Calculated properties

Formula	Case	Method	Remark	Result
a-InGaZnO4 (cooling rate 270 K/ps)	O atom (neighbours Ga at 1.80 Å (which has 4 O), Zn at 1.94 Å (4 O), In at 2.12 Å (5 O)), quenched sample no. 2, free of defects	HSE06 ΔSCF on r2SCAN geometries	not checked against measurements; a learned potential made the glass	core-level O 1s binding-energy shift (relative to its element's mean in the defect-free film) 0.14 eV
a-SiO2 slab with 4.1 surface OH per nm²	reaction nPrCOOH → C4H7O2* + H* (by O-H scission, opening one of the surface's Si-O bonds; nPrCOOH = butanoic acid), cell footprint 1.45 nm²	r2SCAN+rVV10	one patch of a glass that a learned potential made; the slab has a lower form	Bader charge of the reacting Si atom at the transition state 3.37 e; Bader charge of the reacting H atom at the transition state 0.66 e